| Formula | Space group | Theory | Remark | Magnetic moment per atom [Bohr magnetons per atom] |
|---|---|---|---|---|
| sodium perrhenate | Cmcm | HSE06 hybrid DFT | - | 0.00 |
| VNi5Be2 | P4/mmm | r2SCAN meta-GGA | - | 0.13 |
| CuCd2InSe4 | I-42m | r²SCAN+rVV10 | - | 0.00 |
| Cs2GeSi | C2/c | r2SCAN meta-GGA | - | 0.00 |
| rubidium sulfide | P-62m | r²SCAN+rVV10 | - | 0.00 |
| (PCl4)(SO3Cl) | R3 | r²SCAN+D4 | - | 0.00 |
| barium pyrosulfate | P2/c | r2SCAN meta-GGA | - | 0.00 |
| KBaCrF6 | F-43m | r²SCAN+U | the magnetic order is undecided | 0.00 |
| RbRa2Nb3O10 | P4/mmm | HSE06 hybrid DFT | - | 0.00 |
| trirutile LiFe2F6 | P42/mnm | r2SCAN meta-GGA | - | 0.00 |
| LiRuO3 | R32 | r2SCAN meta-GGA | - | 0.00 |
| RbKCu2F6 | P4/m | HSE06 hybrid DFT | - | 0.00 |
| CaCoGe2 | P21/m | r2SCAN meta-GGA | - | 0.00 |
| Hf4GeSb7 | Pm | r2SCAN meta-GGA | - | 0.00 |
| ZnSO4 | P-1 | r2SCAN meta-GGA | - | 0.00 |
| KMnS2 | I-42d | r2SCAN meta-GGA | - | 0.00 |
| CsVMoCl6 | P3m1 | DFT (PBE) | - | 0.00 |
| Ti3Ru3BeGe2 | P-62m | r2SCAN meta-GGA | - | 0.00 |
| manganese telluride | P21/m | r²SCAN+rVV10 | - | 0.00 |
| Mg2VN3 | Cmcm | r2SCAN meta-GGA | - | 0.00 |
| CsWNF4 | P4cc | r2SCAN meta-GGA | - | 0.00 |
| Cs2MoF6 | P-3m1 | r²SCAN+U | the magnetic order is undecided | 0.22 |
| Rb2BaP2O7 | R-3m | HSE06 hybrid DFT | - | 0.00 |
| Sc2OSe | P4/mmm | DFT (PBE) | - | 0.00 |